mBEEF run on Ag₃Rh₂Mg₄(101̄0) slab in P3̄m1, 7.7 Å film finished: average DOS within approximately ±0.2 eV of the Fermi level = 0.421 states/eV per atom
GGA-PBEsol run on AgW(110) slab in Cmme, 10.3 Å film finished: average DOS within approximately ±0.2 eV of the Fermi level = 0.598 states/eV per atom
r²SCAN run on PtMo₂Ti₃(110) slab in P4/mmm, 4.4 Å film finished: average DOS within approximately ±0.2 eV of the Fermi level = 1.415 states/eV per atom
HSE12s run on Al₂Ni₂Co, (001)-oriented film, about 7 Å thick (on the ordered crystal's own axes) finished: average DOS within approximately ±0.2 eV of the Fermi level = 0.423 states/eV per atom